r2SCAN meta-GGA predicts that an O atom (bonded to 1 In, 1 Ga and 1 Zn; to 1 In, 1 Ga and 2 Zn without the defect; 2.19 Å from the defect) at an O vacancy (charge +2; the missing O was bonded to 1 In, 1 Ga and 1 Zn; nearest metals Zn at 2.0 Å, Ga at 2.3 Å, In at 2.5 Å, Ga at 3.1 Å and Ga at 3.3 Å) in amorphous InGaZnO4 (remark: such values missed their lab check; a learned potential made the glass) has an oxygen-17 quadrupolar coupling C_Q of 4.10 MHz and an EFG asymmetry parameter η of 0.51.